monoclinic Ga₇P₃As₃Sb (Cm, no. 8), Sb_As⁰ center (site 3 of 3), 42-atom supercell, elemental reference states / PET-OMat-S+D3(BJ) (machine-learned potential) / ΔE_f: 0.68 eV
V₂MoMn, (110) surface slab, about 8 Å thick, with cobalt in place of the outermost manganese / HSEsol / work function φ: 4.74 eV
monoclinic Mg₅HfAu₆ (C2/m, no. 12) / HSE06 (remark: doubtful: it includes the strain energy of another functional's geometry) / enthalpy of formation: -0.56 eV atom⁻¹
monoclinic Zr₃TiMoC₅ (Cm, no. 8), Va_C⁰ center (site 5 of 5), 30-site supercell / r²SCAN / average nearest-neighbor outward relaxation at the defect site: 0.180 Å / maximum displacement of a host atom from its unrelaxed position: 0.283 Å
tetragonal Ti₃Ru₂Au (P4/mmm, no. 123), (101) surface, film 11.6 angstroms in thickness / PBEsol / electronic density of states near the Fermi level (within about 0.2 eV): 0.851 states/eV per atom
TaNb2Mo8 (C2/m) / r²SCAN / enthalpy of formation: -0.10 eV atom⁻¹
CaRhGeSi2 (I4mm), (100) surface, 4.2 Å film / SCAN+rVV10 / work function φ: 4.36 eV
cubic Co₄B₆O₁₃ (I4̄3m, no. 217), Va_B⁰ center, 46-site supercell / r²SCAN (remark: not the ground state) / total spin magnetic moment of the cell: 27 μ_B / max. atomic spin moment m_s: 2.742 μ_B
triclinic Sn₈Ge₇Si (P1, no. 1), Al_Sn center (site 3 of 8), on 1 of 16 sublattice sites / HSE06 / electronic density of states near the Fermi level (within about 0.4 eV): 0.112 states/eV per atom
monoclinic Ca₂Pd₆Sb (C2/m, no. 12), Au_Pd center (10-fold site), on 1 of 24 sublattice sites / HISS / electronic density of states near the Fermi level (within about 0.4 eV): 0.365 states/eV per atom
Ru5Pt4 (I4/mmm), Au substituting for Pt, 1 in 12 / HSE06 / energy of substitution: 1.23 eV
orthorhombic Au₂ZnAl₂ (Pmmn, no. 59), (010) surface, film 10.8 angstroms in thickness / PBEsol / work function φ: 4.67 eV
Ni10Si2SeS3 (Amm2) / r²SCAN+D3(BJ) / average distance from S to its 4 nearest neighbors: 2.185 Å
tetragonal YCo₂Ge₂ (P4/nmm, no. 129), (100) surface, film 8.0 angstroms in thickness / r²SCAN / work function φ: 4.13 eV
orthorhombic Ga₂Te₅ (Cmc2₁, no. 36) / r²SCAN+D3(BJ) (remark: doubtful) / hole effective mass m_h* harmonically averaged over directions: 0.497 m_e
ScGeSb3Te7 (P3m1), neutral Te vacancy (site 4 of 7), 36-atom cell, from the pure elements / HSE06 (remark: doubtful: it includes the strain energy of another functional's geometry) / ΔE_f: 1.48 eV
SrCu2Al3 (Cmcm) / r²SCAN-L / electronic density of states near the Fermi level (within about 0.4 eV): 0.234 states/eV per atom
Sc₂N, (001) surface slab, about 7 Å thick, with aluminum in place of the outermost scandium / r²SCAN / work function φ: 3.12 eV
monoclinic MgH₄O₂At₂ (C2/m, no. 12) / HSE12 / calculated widest band gap in the vicinity of the Fermi level: 3.966 eV / calculated HOMO-LUMO energy gap ΔE_HL: 3.966 eV
orthorhombic Cd₃S₂Te (Imm2, no. 44), (010) surface, film 12.8 angstroms in thickness / SevenNet-l3i5 (machine-learned potential) / surface energy γ: 0.33 J/m^2
Ba3SrNb2O9 (P-3m1) / SevenNet-l3i5 (machine-learned potential) / bulk modulus: 90 GPa
triclinic In₃Ga₃N₃PAs₂ (P1, no. 1) / HSE06 / electronic density of states near the Fermi level (within about 0.4 eV): 0.099 states/eV per atom
orthorhombic Ti₁₅In₆BiAs₂ (Fmmm, no. 69) / PBEsol / v_L (polycrystal): 5.254 km s⁻¹ / isotropic aggregate V_S: 2.850 km s⁻¹ / θ_D from elastic constants: 366.1 K
Pb6Cd2TeSSe6 (I4mm) / PET-OMAD-S (machine-learned potential) (remark: doubtful: the cell and its end members may not have kept one structure) / ΔH_mix relative to Pb₃CdSSe₃ (P4mm) and Pb₃CdTeSe₃ (P4mm): 4.937 meV/atom